Simulation summary

Crystal & Space group & Case & Theory & Remark & Result \\
\hline
Rh4NiZn & No. 12 & (0 1 0) surface plane, 7.9 Å thick film & HSE06 & - & theoretical electronic band gap 0.0 eV \\
SrPtWO6 & P312 & (11-20) surface, 10.5 Å film & LDA & doubtful: a missing or small moment may come from starting with too little spin, or none & ionization potential (IP) 5.9 eV \\
Pd4AgSn & C2/m & (100) surface, 12.6 Å film & r2SCAN & - & workfunction 4.4 eV \\
CoPd5 & No. 65 & (1 0 0) surface plane, 3.8 Å thick film & HSE06 & doubtful: it includes the strain energy of another functional's geometry & E_surf 1.5 J m-2 \\